First-principles data

According to transition-state theory on optB88-vdW//r²SCAN+rVV10, RuO4 adsorbed on a full inhibitor layer of butanethiol (bound by BuSH → C4H9S* + ½ H2; 6.1 per nm²), less one molecule per cell, on bare Cu(111) slab (1.48 nm² cell, gas at 10 Pa) (remark: not checked against measurements; its electronic state is in doubt; with estimated vibrations) has a log10 of the equilibrium fractional coverage by the intact molecule at 250 °C, ignoring reactions of 0.0.
According to transition-state theory on rev-vdW-DF2//r²SCAN+rVV10, H2 adsorbed on a full inhibitor layer of trimethoxy(phenyl)silane (bound by SiPh(OMe)3 + H* → SiC8H11O2* + CH4O; 2.1 per nm²) on amorphous SiO<sub>2</sub> with 4.1 OH/nm² (1.45 nm² cell, gas at 10 Pa) (remark: r2SCAN+rVV10 missed its lab check on layers' densities and losses; one patch of a glass that a learned potential made; the slab has a lower form) has a log10 of the equilibrium fractional coverage by the intact molecule at 250 °C, ignoring reactions of -7.2.
According to transition-state theory on r²SCAN+rVV10, HfI4 adsorbed on bare Ru(0001) slab (1.01 nm² cell, gas at 10 Pa) has a log10 of the equilibrium fractional coverage by the intact molecule at 250 °C, ignoring reactions of 0.0.
According to transition-state theory on ωB97M-V//r²SCAN+rVV10, H2O adsorbed on a full inhibitor layer of chlorotrimethylsilane (bound by SiMe3Cl + H* → SiC3H9* + HCl; 2.5 per nm²) on amorphous HfO2 with 6.7 OH per nm² (1.19 nm² cell, gas at 10 Pa) (remark: r2SCAN+rVV10 missed its lab check on layers' densities and losses; one patch of a glass that a learned potential made) has a log10 of the equilibrium fractional coverage by the intact molecule at 250 °C, ignoring reactions of -3.0.
According to transition-state theory on HSE06-D3(BJ)//r²SCAN+rVV10, MoO2Cl2 adsorbed on a full inhibitor layer of (dimethylamino)trimethylsilane (bound by SiMe3(NMe2) + H* → SiC3H9* + C2H7N; 2.0 per nm²), less one molecule per cell, on β-Si<sub>3</sub>N<sub>4</sub>(0001) with 6.0 OH/nm² and 6.0 NH/nm² (1.50 nm² cell, gas at 10 Pa) (remark: not checked against measurements; the slab has a lower form; with estimated vibrations) has a log10 of the equilibrium fractional coverage by the intact molecule at 400 °C, ignoring reactions of -6.4.
According to transition-state theory on r²SCAN+rVV10, Mo(C6H6)2 adsorbed on a full inhibitor layer of bis(dimethylamino)dimethylsilane (bound by SiMe2(NMe2)2 → SiC4H12N* + C2H6N*; 1.1 per nm²) on bare TiN(100) surface (1.78 nm² cell, gas at 10 Pa) (remark: not checked against measurements; a structure isn't fully relaxed; its electronic state is in doubt; with estimated vibrations) has a log10 of the equilibrium fractional coverage by the intact molecule at 250 °C, ignoring reactions of -6.6.
At the transition-state theory on optB88-vdW//r²SCAN+rVV10 level, tetrakis(dimethylamido)hafnium adsorbed on amorphous MoO3 with 4.1 OH per nm² (a model of molybdenum's native oxide) (1.46 nm² cell, gas at 10 Pa) (remark: not checked against measurements; an electron probably moves on adsorption; one patch of a glass that a learned potential made) shows a log10 of the equilibrium fractional coverage by the intact molecule at 250 °C, ignoring reactions of 0.0.
At the transition-state theory on r²SCAN+rVV10 level, RuO4 adsorbed on molybdenum (110) surface with an ordered (2×1) oxygen adlayer in three-fold hollows at half-monolayer coverage (1.12 nm² cell, gas at 10 Pa) (remark: not checked against measurements; includes a rearrangement of the surface; the adsorbed molecule has a nearly broken bond) shows a log10 of the equilibrium fractional coverage by the intact molecule at 250 °C, ignoring reactions of 0.0.
According to transition-state theory on r²SCAN+rVV10, HfCl4 adsorbed on tungsten (110) surface with an ordered (2×1) oxygen adlayer in three-fold hollows at half-monolayer coverage (1.13 nm² cell, gas at 10 Pa) (remark: not checked against measurements) has a log10 of the equilibrium fractional coverage by the intact molecule at 250 °C, ignoring reactions of 0.0.
According to transition-state theory on optB88-vdW//r²SCAN+rVV10, Mo(CO)6 adsorbed on a full inhibitor layer of ethanethiol (bound by EtSH + OH* → C2H5S* + H2O; 4.5 per nm²), less one molecule per cell, on amorphous Al2O3 with 7.2 OH per nm² (1.11 nm² cell, gas at 10 Pa) (remark: not checked against measurements; one patch of a glass that a learned potential made; the slab has a lower form; with estimated vibrations) has a log10 of the equilibrium fractional coverage by the intact molecule at 250 °C, ignoring reactions of -5.4.
According to transition-state theory on HSE06-D3(BJ)//r²SCAN+rVV10, AsH3 adsorbed on bare Ge(100), with buckled dimers (p(2×2)) (1.28 nm² cell, gas at 10 Pa) (remark: not checked against measurements) has a log10 of the equilibrium fractional coverage by the intact molecule at 250 °C, ignoring reactions of -2.6.
According to transition-state theory on optB88-vdW//r²SCAN+rVV10, MoO2Cl2 adsorbed on a full inhibitor layer of acetic acid (bound by AcOH + OH* → C2H3O2* + H2O; 3.4 per nm²), less one molecule per cell, on a-WO<sub>3</sub> surface (4.1 OH nm⁻²) representing the native oxide of tungsten (1.46 nm² cell, gas at 10 Pa) (remark: not checked against measurements; one patch of a glass that a learned potential made; with estimated vibrations) has a log10 of the equilibrium fractional coverage by the intact molecule at 400 °C, ignoring reactions of -7.3.
According to transition-state theory on rev-vdW-DF2//r²SCAN+rVV10, tetrakis(dimethylamido)hafnium adsorbed on amorphous TiO<sub>2</sub> with 4.1 OH/nm² (1.46 nm² cell, gas at 10 Pa) (remark: not checked against measurements; one patch of a glass that a learned potential made) has a log10 of the equilibrium fractional coverage by the intact molecule at 250 °C, ignoring reactions of -2.9.